HSE06@PBE predicts that Sr4Te3Se [Pm-3m, cubic] has a calculated band gap Eg of 2.53 eV.

B3LYP gives Hf3TiO8 [P-42m, tetragonal] (on the lattice of Hf3ZrO8) a calculated smallest direct gap of 5.378 eV.

PBEsol predicts that RuCu [Pm-3m, cubic] has a volume of 12.4 Å3/atom.

MACE-MPA-0 (machine-learned potential) predicts that ScSi2NbO8 [I-4m2, tetragonal] has an E_form of -2.99 eV per atom.

rSCAN gives rhombohedral perovskite cesium germanium trichloride (-0.75% uniaxial strain along [1-100]) a volume of 31.6 Å3/atom.

LDA gives BaSnO2 [P4mm] a c33 of 60.07 GPa, a c44 of 46.46 GPa and a polycrystalline Poisson's ratio ν (Hill average) of 0.292.

MACE-MPA-0 (machine-learned potential) predicts that MAX-phase Hf2AlC has a B0 of 146 GPa.

rSCAN predicts that strontium hafnate (SrHfO3) [R3m, rhombohedral] (at 5 GPa) has a calculated band gap Eg of 4.44 eV. When SrHfO3 (cubic perovskite, Pm-3m) at ambient pressure is measured, the band gap is 6.1 eV.